Calculated properties

With r²SCAN+rVV10, we obtain for the tantalum nickel sulfide TaNiS$_5$ (Cmcm) an interband ε2 (0.5 eV) of 25, an interband ε2 (0.75 eV) of 25, an interband ε2 (1 eV) of 22, an interband ε2 (1.25 eV) of 13, an interband ε2 (1.5 eV) of 13 and an interband ε2 (2 eV) of 13.
Calculations on MgPdCuGa (F-43m) with r²SCAN yield an interband ε2 (3 eV) of 13 and an interband ε2 (5 eV) of 5.7.
Calculations on intermetallic ScRhCu$_4$ (F-43m) with r²SCAN yield an interband ε2 (0.5 eV) of 82, an interband ε2 (0.75 eV) of 34, an interband ε2 (1 eV) of 29, an interband ε2 (1.25 eV) of 41, an interband ε2 (1.5 eV) of 48 and an interband ε2 (2 eV) of 21.
With r²SCAN, we obtain for the magnesium nickel arsenide MgNiAs (R-3m) an interband ε2 (0.5 eV) of 14, an interband ε2 (0.75 eV) of 20, an interband ε2 (1 eV) of 9.8, an interband ε2 (1.25 eV) of 10, an interband ε2 (1.5 eV) of 8.6 and an interband ε2 (2 eV) of 10.